orthorhombic magnesium tantalate [No. 60], gap: HSE06, wavelength: 800, thickness: 500; r2SCAN with independent particles and HSE06's gap, at 800 nm; index of refraction at λ = 800 nm (if hν is below the direct bandgap): 2.05; double refraction at 800 nm (if that is longer than the direct-gap wavelength): 0.070
tetragonal Ga2 Se5 [No. 87], gap: HSE06, wavelength: 800, thickness: 500; r2SCAN+rVV10 with independent particles and HSE06's gap, at 800 nm; index of refraction at λ = 800 nm (if hν is below the direct bandgap): 3.419; double refraction at 800 nm (if that is longer than the direct-gap wavelength): 0.907